Calculated properties

Q: What does PBE give for TaNbC2 [P-6m2]?
A: The N(E) within ~0.4 eV of EF is 0.372 states/eV per atom.

Task: estimate the PW91 result for a manganese substitutional in hexagonal close-packed Os (1/36 substitution) (remark: doubtful).
Answer: N(E) within ~0.4 eV of EF 0.589 states/eV per atom

Q: What does LDA give for a hafnium dopant on a zirconium site in ordered Zr0.25Ti0.75Si [Pm] (1/4 substitution)?
A: The N(E) within ~0.4 eV of EF is 0.381 states/eV per atom.

Task: estimate the PBEsol result for an aluminum substitutional in beta-Sn [I4_1/amd] (with 12.5% aluminum).
Answer: N(E) within ~0.4 eV of EF 0.469 states/eV per atom

Task: estimate the vdW-DF-C09 result for a neutral vacancy on the tungsten sublattice in WMoO2S2 [P-6m2] (24-atom host supercell).
Answer: N(E) within ~0.4 eV of EF 0.339 states/eV per atom

Task: estimate the PBE result for Ca2InN (calcium indium nitride) [P2_1/m].
Answer: N(E) within ~0.4 eV of EF 0.277 states/eV per atom

Q: What does r2SCAN+rVV10 give for an iodine dopant on a tellurium site (site 1 of 4) in Td-WTe2 (with 12.5% iodine)?
A: The N(E) within ~0.4 eV of EF is 0.271 states/eV per atom.

Q: What does PBEsol give for B2 CoFe [Pm-3m] (remark: doubtful)?
A: The N(E) within ~0.4 eV of EF is 0.674 states/eV per atom and the electron spin polarization in an energy window around EF is -53.66 %.